Crystal  System  Functional  Remark  Minimum Mg-Al distance [Å]  Minimum Mg-Cu distance [Å]  Bader charge on the magnesium solute [e]  GB expansion along the plane normal, referenced to the clean GB [Å]
Mg substituting for Al at the Σ5 (310)[001] symmetric tilt grain boundary in θ-CuAl2  segregant areal density 1.1 nm^-2  r2SCAN  may include another fault beside the boundary  2.76  2.89  1.57  0.02